Calculated properties

1. single Zn impurity in organosilicate low-k glass (SiCOH) with one methyl group for each three Si, charge 0, mean over cells: PBEsol on r2SCAN geometries (remark: not checked against measurements; the glass is a bond-switching model) barrier to migrate 10 Å from its lowest site 0.52 eV
2. initially unpassivated, dimerized germanium (100) in the buckled p(2×2) structure, after adsorbing 7.8 fluorine atoms per nm², 1.28 nm² cell: r2SCAN+rVV10 (remark: a rebuilt layer, which a real surface needn't reach; this method missed its lab check on level shifts) shift of the vacuum level from the unmodified surface (against the potential deep in the slab) 1.93 eV
3. a-SiCN:H with 39 at.% H (modeled as Si36N22C28H54), reaction Si-N + H2 → Si-H + H-N of one molecule with one Si-N bond, at one 1.77 Å bond picked for a low product, with the attacked Si bonded to 1 H, 1 N and 2 C, and the leaving N to 1 H and 2 Si at angles of 114° and 121° to the bond: r2SCAN on r2SCAN+rVV10 geometries (remark: barely checked against measurements; the glass is a bond-switching model; probably about 0.2 eV too low, to judge by coupled cluster on molecules) transition-state energy (relative to the free gas and the empty glass) 2.25 eV, activation barrier (from the molecule's lowest state beside the bond) 2.26 eV
4. diamond cubic Si, Si(i)-B(Si) pair, charge 0, spin 1/2, about Cs symmetry, nucleus: Si with 4 Si at 2.33 to 2.36 Å, 3.25 Å from the atom with the most spin: PBEsol on HSE06 geometries (remark: this charge is never the stable one; the isotropic part lacks core polarization) isotropic ²⁹Si hyperfine coupling a -60.1 MHz, axial ²⁹Si hyperfine coupling b (A∥ = a + 2b) -13.5 MHz
5. amorphous InGaZnO4, O atom (bonded to 2 In, 1 Ga and 1 Zn; 3.06 Å from the defect) at interstitial H (charge -1; as a hydroxyl; nearest metals Ga at 2.4 Å, Ga at 2.6 Å, Zn at 2.9 Å, In at 2.9 Å and Zn at 3.0 Å): r²SCAN (remark: such values missed their lab check; a learned potential made the glass; it may ionize in a larger cell; metals trap two of the electrons, and in HSE06 such forms are almost never as stable as charge +1; includes a lasting rearrangement of the glass) quadrupole coupling C_Q of ¹⁷O 5.04 MHz, field-gradient asymmetry η 0.41
6. bare (0001) surface of α-Al2O3, ordered monolayer of the phosphonic acid C8H19O3P (R-PO(OH)2 → RPO3H* + H*, R = octyl, H* on a surface anion), 2.56 molecules per nm², 1 per cell: BEEF-vdW on rev-vdW-DF2 geometries (remark: not checked against measurements; protons moved, so the layer isn't quite the equation's product; includes a rearrangement of the surface) reaction energy per molecule (from the uncoated surface and the gas, negative if favourable) -4.48 eV
7. Br⁺ + Cr + 2e⁻ channel in the electron ionization of gas-phase CrBr: B2GP-PLYP-D3(BJ)//ωB97X-D3(BJ) (remark: not checked against measurements; includes a large, rough spin-orbit shift) thermochemical threshold energy at 0 K 15.00 eV
8. amorphous oxide with a metal composition of In:Ga:Zn = 1:1:4, metal with a share of the trapped electrons at an O vacancy (charge 0): LAK ΔSCF on r2SCAN geometries (remark: not checked against measurements; a learned potential made the glass; some sites include a lasting rearrangement of the glass) core-level Ga 2p binding-energy shift (relative to its element's mean in the defect-free film, mean over 8 sites where that is Ga) -0.30 eV, core-level Ga 2p binding-energy shift (relative to its element's mean in the defect-free film, lowest of 8 sites where that is Ga) -0.66 eV, core-level Ga 2p binding-energy shift (relative to its element's mean in the defect-free film, highest of 8 sites where that is Ga) -0.01 eV, scatter (1σ) of the core-level Ga 2p binding-energy shift (over 8 sites where that is Ga) 0.18 eV